compound & symmetry & system & functional & remark & result \\
\hline
zinc blende ZnO with Li on 8.33% of the cation sites and Sc on 8.33% of the cation sites & - & stress-free, one quasi-random Zn40Li4Sc4O48 cell & LDA & not checked against measurements & lattice constant a 4.498 Å \\
reaction Ru(dmbd)(CO)3* → Ru(dmbd)(CO)2* + CO* on Ru(10-15) & - & dmbd: 2,3-dimethylbutadiene & rev-vdW-DF2 & this method missed its lab check; an earlier saddle may be higher; it probably has a faster way to split & activation barrier from the adsorbed reactant 0.03 eV; energy of the transition state relative to the gas-phase reactant -4.82 eV \\
a Si dangling bond (backed by three C) with added OH near the interface of SiO2 on the polar faces of 4H-SiC (model 2) & - & 0.8 Å into the 4H-SiC from interface 1, the Si face, (0001), of 4H-SiC against SiO2 & HISS & one site in one model; the site was built around H, so may be tight; a lower structure may be missing; its depth differs with its charge; not checked against measurements & passivation reaction energy (negative if exothermic) exchanging atoms with O2 molecules and H2 molecules (Fermi level at mid-gap of 4H-SiC) -4.43 eV; passivation reaction energy (negative if exothermic) from H2O, releasing 1/2 H2 (Fermi level at mid-gap of 4H-SiC) -1.67 eV \\
orthorhombic yttrium monosilicide & #63 & vacancies created by randomly removing Si atoms, 6.2 per 100 lattice sites, i.e. 12% of the Si sublattice, ferromagnetic initialization & LDA on PBEsol geometries & relaxed without spin & density of states at the Fermi level 0.71 states/(eV atom) \\
zinc-blende gallium arsenide & - & N atom occupying an As lattice site paired with an O atom occupying an As lattice site, 0 charge state, S = 1/2, symmetry close to Cs & r²SCAN on HSE06 geometries & this charge is never the stable one & net spin on all the As atoms 0.29 electrons; net spin on all the Ga atoms 0.57 electrons; net spin on all the N atoms 0.09 electrons; net spin on all the O atoms 0.06 electrons \\
4H-silicon carbide & - & Be atom occupying a Si lattice site paired with a F atom occupying a C lattice site, 4H polytype, charge 0, spin 1/2, on the hexagonal site of Si and the quasi-cubic site of C, about C1 symmetry, nucleus: Si with 3 C at 1.83 to 1.85 Å and 1 F at 1.85 Å, 3.45 Å from the atom with the most spin & DD-PBE0 on HSE06 geometries & this charge is never the stable one; the isotropic part lacks core polarization & isotropic ²⁹Si hyperfine coupling a -7.83 MHz; axial ²⁹Si hyperfine coupling b (A∥ = a + 2b) -5.83 MHz \\
gas-phase dissociation Cr(C2Me2)(CO)4⁺ → Cr(CO)4⁺ + MeC≡CMe & - & C2Me2: 2-butyne & ωB97M-V//ωB97X-D3(BJ) & not checked against measurements; far from the other functionals; a ground state's spin is unsure & dissociation energy at 0 K 1.12 eV \\
hexagonal rhenium & #194 & freestanding 1.9-nm-thick (10-11)-oriented thin film, 18-atomic-layer slab, Re-terminated on both sides with an unrelaxed first interlayer spacing of 0.35 Å & r2SCAN & not checked against measurements & excess energy over the bulk crystal (0 K) 0.344 eV/atom; excess energy per nominal surface area (0 K) 3.55 J/m² \\
tetragonal molybdenum disilicide & #139 & Bᵢ migration, slowest diffusion direction, parallel to the (001) plane & PBEsol + harmonic transition-state theory on rescaled r²SCAN geometries and vibrations & not checked against measurements; most of the impurity would be trapped at vacancies, so a measured diffusivity would be lower & log10 of the diffusivity in m²/s (100 °C) -41.9; log10 of the diffusivity in m²/s (400 °C) -25.9; log10 of the diffusivity in m²/s (800 °C) -18.4; activation energy of diffusion (Arrhenius slope at 400 °C) 2.66 eV; log10 of the diffusion prefactor D0 in m²/s (400 °C) -5.9 \\
amorphous gallium zinc oxide with an atomic Ga:Zn ratio of 1:2 & - & Zn atom (bonded to 3 O at 1.84 to 2.01 Å), non-defective cell, melt-quench realization 7 & r2SCAN & such values missed their lab check; a learned potential made the glass & quadrupole coupling C_Q of ⁶⁷Zn 53.1 MHz; field-gradient asymmetry η 0.50 \\
clean β-Si₃N₄(0001) surface & - & C atom (bonded to O and Mo; C-O 1.13 Å, C-Mo 2.14 Å) of intact adsorbed Mo(CO)6, adsorbed at a surface density of 0.67 × 10¹⁴ per cm² & r²SCAN on r²SCAN+rVV10 geometries & the surface is metastable, as it has a lower form; at best metastable, as a reacted form is lower & Bader charge of C (ground state) 1.04 e \\
amorphous Al₂O₃ with a surface OH density of 7.2 nm⁻² & - & O atom (bonded to C and Hf, and to Al of the surface) of intact adsorbed Hf(OEt)4, adsorbed at a surface density of 0.45 × 10¹⁴ per cm² & r²SCAN on r²SCAN+rVV10 geometries & one small patch, and a learned potential made the glass; the surface is metastable, as it has a lower form; a bond of the surface opens & Bader charge of O (ground state) -1.34 e; Bader charge of O (with the core hole, counting its charge) -0.78 e; adsorbate's gain of Bader electrons with the core hole (which overstates the charge transfer) 0.13 \\
an adlayer of atomic Al on Al-terminated D023-ZrAl3(110) & - & 1.47 nm² cell & RPBE//rev-vdW-DF2 & not checked against measurements & mean formation energy per adsorbate (0.7 per nm², against Al(s)) 0.00 eV; mean formation energy per adsorbate (2.0 per nm², against Al(s)) 0.00 eV; mean formation energy per adsorbate (16.3 per nm², against Al(s)) -0.01 eV \\
Ti on Mo's site beside a vacancy of Te in free-standing monolayer 2H-MoTe2 & - & - & HSE06 & not checked against measurements & formation energy when neutral (from hcp Ti, bcc Mo and solid Te) 1.51 eV \\
monoclinic gallium oxide & - & C atom occupying an O lattice site paired with a Ti atom occupying a Ga lattice site, charge 0, spin 1/2, on the Ga site with 6 O at a mean 2.00 Å and the O site with 3 Ga at a mean 1.87 Å, about Cs symmetry, nucleus: Ga with 4 O at 1.83 to 1.87 Å, 3.32 Å from the atom with the most spin, mean of 2 alike & PBEsol on HSE06 geometries & this charge is never the stable one & quadrupole coupling eQVzz/h of ⁶⁹Ga 13.3 MHz; net spin on the atom (in its Voronoi cell) 0.000 electrons \\
amorphous In-Zn oxide (In:Zn = 2:1) & - & In atom (bonded to 6 O; 3.31 Å from the defect) at an O vacancy (charge 0; the missing O was bonded to 1 In and 3 Zn; nearest metals Zn at 1.9 Å, In at 2.2 Å, Zn at 2.3 Å, Zn at 2.3 Å and In at 3.3 Å) & LAK on r²SCAN geometries & such values missed their lab check, which had only other elements; a learned potential made the glass; includes a lasting rearrangement of the glass & quadrupole coupling C_Q of ¹¹⁵In 175 MHz \\